[PBEsol + Kubo-Greenwood] TiSi₂ [Cmcm, orthorhombic], O atoms randomly occupying interstitial sites, 12.1 per 100 lattice sites, begun on the site that a later DFT search found, atoms at rest, averaged over directions (remark: not checked against measurements): residual (zero-temperature) resistivity = 202 uOhm cm, concentration-normalised residual resistivity of the defects = 17 μΩ cm per % of sites